First-principles data

alpha-PbO₂, In(Pb) defect, 1 in every 8 substituted
functional: DFT-LDA
substitution energy: 0.18 eV

Mg₉LaY₂ in R3̄m, rhombohedral, Sr(La) defect, 1 in every 4 substituted
functional: r2SCAN+SOC
remark: doubtful: it includes the strain energy of another functional's geometry
substitution energy: 0.16 eV

Ti2Ta2C3 in P-1, Sc substituting for Ta, 1 in 8
functional: HSE
substitution energy: 0.02 eV

Sr₂Bi₂O₅ in Pnma, orthorhombic, Ti(Bi) defect (site 2 of 2), 1 in every 8 substituted
functional: HSE
substitution energy: -4.24 eV